Calculated properties

Within r²SCAN+U, Bi2MnCrO6 (P1, no. 1) is found to have a calculated density of 8.37 g/cm3.